* BH3 adsorbed on the (111) face of iridium with an existing adlayer of 1.9 acac/nm², 1.61 nm² cell, acac: acetylacetonate: rev-vdW-DF2 shortest B-Ir distance (adsorbate B, surface Ir) 2.13 Å, shortest H-Ir distance (adsorbate H, surface Ir) 1.83 Å, r(B–H) within the adsorbate 1.33 Å